formula & case & theory & result \\
\hline
(2×1)-reconstructed Si(100) carrying one H on every dimer atom & etch step (*Si)2(*SiH)SiCl + Cl2(g) → (*Si)2SiCl2 + *SiHCl (Cl2 breaking the Si-Si dimer bond), cell area 1.18 nm² & r2SCAN+rVV10 & length of the new Si-Cl bond in the product (shorter of two) 2.07 Å; length of the new Si-Cl bond in the product (longer of two) 2.07 Å \\
geminal-silanol-terminated α-quartz SiO$_{2}$(0001) (9.7 OH nm⁻²) & etch step (*O)2SiF(OH) + HCl(g) → (*O)2SiClF + H2O(g) (HCl replacing OH), in-plane cell area of 1.44 nm² & r2SCAN+rVV10 & new Si-Cl bond length in the product 2.02 Å \\